Compound  Symmetry  System  Theory  Result
Pb2Sc4GeO12  P-1  no spin  r²SCAN  calculated band gap 2.26 eV
monoclinic LuSnF7  P21/c  (10-1) face  r²SCAN  ionization potential (IP) 8.59 eV
monoclinic WRe  P21/m  no spin  r²SCAN  ΔHf 0.06 eV per atom
BaS2  C2/c  -  r²SCAN  magnetization M 0.00 μB/atom